First-principles data

## LaAuAs(11$\bar{2}$0) in No. 156, 6.6 Å film
GGA-PBEsol results
N(E) within ~0.2 eV of E$_{F}$: 0.535 states/eV per atom

## MnCoO$_{4}$(110) in No. 74, 6.0 Å film
HISS results
magnetic moment per atom: 0.78 μB/atom

## ScTe(11$\bar{2}$0) in No. 194, 6.1 Å film
GGA-PBEsol results
surface energy σ: 0.82 J m⁻²

## SrNiO$_{3}$(10$\bar{1}$0) in No. 186, 13.9 Å film
HSE results
IP: 5.45 eV

## Eu$_{5}$Pd$_{2}$ in No. 15
GGA-PBEsol results
N(E) within ~0.4 eV of E$_{F}$: 3.596 states/eV per atom
spin polarization P close to the Fermi level: 86.70 %
maximum site-projected spin moment: 6.868 Bohr magnetons

## TaNb4Fe in C2/m
PET-OMat-S (machine-learned potential) results
atomic volume: 17.1 A^3/atom

## ordered In$_{0.75}$Ga$_{0.25}$P$_{0.5}$Sb$_{0.5}$ in No. 160, neutral Ga antisite on the In site (Ga$_\text{In}$) (next to 4 P), 32-atom cell
r²SCAN results
average displacement of first-nearest-neighbor atoms away from the defect site: -0.125 angstrom
largest host-atom relaxation distance: 0.138 angstrom

## Cu2CdGeSeTe3 in Cm, (010) surface, 4.3 Å film
HSE results
average nearest-neighbor distance: 2.463 angstrom
distance between the top and bottom atomic planes of the slab: 4.232 angstrom
closest atom–atom distance: 2.343 angstrom

## TaWSSe$_{3}$ in No. 187, neutral Se vacancy defect (Vac$_\text{Se}$) (site 3 of 3), 36-atom cell, from the pure elements
HSE results
remark: doubtful: it includes the strain energy of another functional's geometry
formation energy E$_{f}$: 3.46 eV

## Zr$_{8}$In$_{2}$C$_{3}$N$_{3}$ in No. 164, neutral Zr antisite on the In site (Zr$_\text{In}$), 48-atom cell, from the pure elements
r²SCAN results
formation energy E$_{f}$: 1.55 eV

## ZrTi3Mn2 in P4/mmm
optB88-vdW results
remark: doubtful: it includes the strain energy of another functional's geometry
formation energy from the elements: -0.21 eV/atom

## ZrNbFe$_{2}$P$_{2}$ in No. 31
MACE-MPA-0 (machine-learned potential) results
arithmetic mean of the Voigt and Reuss shear moduli: 113.9 GPa
modulus of elasticity (Hill average): 295.8 GPa
highest phonon frequency at q = 0 for the cell used in the calculation: 402.3 1/cm
E$_{mix}$ (ref. ZrFeP and NbFeP, both Pnma): 8.057 meV per atom
Poisson's ratio (Voigt–Reuss–Hill average): 0.298
longitudinal sound speed in the polycrystalline material: 7.315 km s⁻¹